## Ca3Pd2Ag (P4/mmm, No. 123), neutral V_Ag defect, 24-atom supercell
r²SCAN results
mean outward displacement of first-shell atoms from the defect site: -0.003 Å
maximum atomic displacement in the host lattice: 0.028 Å

## La3Au8In3 (P-1, No. 2), neutral Au_La defect (17-fold site), 28-atom supercell
GGA-PBEsol results
mean outward displacement of first-shell atoms from the defect site: -0.012 Å
maximum atomic displacement in the host lattice: 0.190 Å

## NpAl3 (Pm-3m, No. 221), neutral V_Np defect, 32-atom supercell
GGA-PBEsol results
mean outward displacement of first-shell atoms from the defect site: -0.089 Å
maximum atomic displacement in the host lattice: 0.089 Å

## ScPtNiSn (F-43m, No. 216), neutral Ni_Sn defect, 32-atom supercell
r²SCAN results
mean outward displacement of first-shell atoms from the defect site: -0.125 Å
maximum atomic displacement in the host lattice: 0.524 Å

## Sn2Pt2SSe7 (P1, No. 1), neutral Se_Pt defect (next to 6 Se), 36-atom supercell
r²SCAN+rVV10 results
mean outward displacement of first-shell atoms from the defect site: 0.146 Å
maximum atomic displacement in the host lattice: 0.164 Å

## CaAg2Cu9 (C2/m, No. 12), neutral V_Cu defect (site 2 of 3), 36-atom supercell
r²SCAN results
mean outward displacement of first-shell atoms from the defect site: -0.005 Å
maximum atomic displacement in the host lattice: 0.192 Å

## PtPd2Cu9 (P4/mmm), neutral Pd vacancy, 48-atom cell
r²SCAN results
mean outward displacement of first-shell atoms from the defect site: -0.056 Å
maximum atomic displacement in the host lattice: 0.062 Å

## KBaVF6 (P3m1, No. 156), neutral v_F defect (site 1 of 2), 27-atom supercell
r²SCAN results
mean outward displacement of first-shell atoms from the defect site: 0.045 Å
maximum atomic displacement in the host lattice: 0.405 Å

## Au12In3Bi (Amm2, No. 38), neutral V_In defect (site 2 of 2), 32-atom supercell
r²SCAN results
mean outward displacement of first-shell atoms from the defect site: -0.092 Å
maximum atomic displacement in the host lattice: 0.361 Å

## V2Mo7 (P-3m1, No. 164), neutral Mo_V defect, 36-atom supercell
r²SCAN results
mean outward displacement of first-shell atoms from the defect site: 0.012 Å
maximum atomic displacement in the host lattice: 0.015 Å

## Cu8In3Sn (Cm, No. 8), neutral V_In defect (next to 12 Cu, 1 In and 3 Sn), 36-atom supercell
r²SCAN results
mean outward displacement of first-shell atoms from the defect site: -0.069 Å
maximum atomic displacement in the host lattice: 0.463 Å

## Y3Sc4N7 (R-3m, No. 166), neutral V_Sc defect (site 2 of 2), 42-atom supercell
r²SCAN results
mean outward displacement of first-shell atoms from the defect site: 0.175 Å
maximum atomic displacement in the host lattice: 0.179 Å